Calculated properties

compound, symmetry, system, functional, maximum PM-phase persistent d-shell moment [μ_B], max. instantaneous d moment [μ_B]
cubic ScTiMn4, F-43m, "neutral scandium-on-titanium antisite defect, calculated in a cell of 24 atoms", PBEsol+DMFT, 0.776, 2.210